[RPA (GPAW, free layers: 2, k points: 12, layers: 4)] O on Al(111) under -4.8% strain: differential O adsorption energy from 1/2 to 1 ML = -4.40 eV